DFT results

crystal	case	method	total spin population on the As atoms [electrons]	total spin population on the Ga atoms [electrons]	total spin population on the N atoms [electrons]	total spin population on the Zn atoms [electrons]
gallium mononitride (GaN)	arsenic replacing nitrogen paired with zinc replacing gallium, charge 0, spin 1/2, about Cs symmetry	HSE	0.47	0.05	0.38	0.10